First-principles data

## the gas-phase dissociative ionization e⁻ + SnCl3I → SnCl2I + Cl⁺ + 2 e⁻
r2SCAN-D4//ωB97X-D3(BJ) results
remark: not checked against measurements
0 K thermochemical limit for the reaction: 16.42 eV

## electron-attachment-induced dissociation of gaseous OsI into Os⁻ and a neutral iodine atom
PBE0-D3(BJ)//ωB97X-D3(BJ) results
remark: not checked against measurements
0 K thermochemical limit for the reaction: 1.55 eV

## dissociative (e,2e) reaction of gas-phase CCl2 leading to neutral CCl and the Cl⁺ ion
CCSD(T)//ωB97X-D3(BJ) results
0 K thermochemical limit for the reaction: 16.16 eV

## gas-phase dissociative ionization e⁻ + AlMe(PH3) → Al(PH3) + CH3⁺ + 2 e⁻
B2GP-PLYP-D3(BJ)//ωB97X-D3(BJ) results
remark: not checked against measurements
0 K thermochemical limit for the reaction: 12.56 eV

## gas-phase ion-pair formation e⁻ + SbMe2(NCO) → SbMe2⁺ + NCO⁻ + e⁻
CCSD(T)//ωB97X-D3(BJ) results
remark: not checked against measurements
0 K thermochemical limit for the reaction: 7.47 eV

## electron-attachment-induced fragmentation of vapor-phase RuI2(CO) into RuI(CO)⁻ and neutral I
ωB97M-V//ωB97X-D3(BJ) results
remark: not checked against measurements
0 K thermochemical limit for the reaction: -0.30 eV

## the gas-phase dissociative ionization e⁻ + PO2Cl → POCl⁺ + O + 2 e⁻
PBE0-D3(BJ)//ωB97X-D3(BJ) results
remark: not checked against measurements
0 K thermochemical limit for the reaction: 15.72 eV

## Si(NH2)⁺ + NH2⁻ channel in the electron-impact ion-pair dissociation of gas-phase Si(NH2)2
r2SCAN-D4//ωB97X-D3(BJ) results
remark: not checked against measurements
0 K thermochemical limit for the reaction: 10.55 eV

## electron-induced dipolar dissociation of gaseous PdOBr into Br⁻ and PdO⁺
PBE0-D3(BJ)//ωB97X-D3(BJ) results
remark: not checked against measurements
0 K thermochemical limit for the reaction: 8.23 eV

## electron-induced dipolar dissociation of gaseous MoCl2(NH2) into Cl⁻ and MoCl(NH2)⁺
r2SCAN-D4//ωB97X-D3(BJ) results
remark: not checked against measurements
0 K thermochemical limit for the reaction: 8.27 eV

## gas-phase dissociative electron attachment e⁻ + MeCN → CMe⁻ + N, parent molecule: acetonitrile
r2SCAN-D4//ωB97X-D3(BJ) results
remark: not checked against measurements
0 K thermochemical limit for the reaction: 8.34 eV

## Cl-atom loss on electron ionization of gaseous SeCl(SH) (products: Se(SH)⁺ + Cl + 2 e⁻)
B2GP-PLYP-D3(BJ)//ωB97X-D3(BJ) results
remark: not checked against measurements; a ground state's spin is unsure
0 K thermochemical limit for the reaction: 11.35 eV